According to DFT (LDA), Cd3 S2 Se2 Te2 Zn3 [Pm] (remark: doubtful: it includes the strain energy of another functional's geometry) has a mixing enthalpy with respect to Pm Cd3Zn3S2Se4 and Pm Cd3Zn3S2Te4 of 1.085 meV/atom.